DFT results

formula & symmetry & system & functional & remark & ω$_{max}$(Γ) [1/cm] \\
\hline
Cd$_{6}$Te$_{5}$Se & Cm, no. 8 & +0.75% (010) biaxial strain & HSE06 & without LO-TO splitting & 169 \\